First-principles data

bcc Mo Σ5 (210)[001] symmetrical tilt grain boundary containing Mg, solute coverage of 1.13 nm⁻² by DFT (PBEsol) (remark: the same calculation in r2SCAN missed its lab check) -> min. E_seg, E(most stable segregation site) − E(most stable site in bulk Mo) -0.52 eV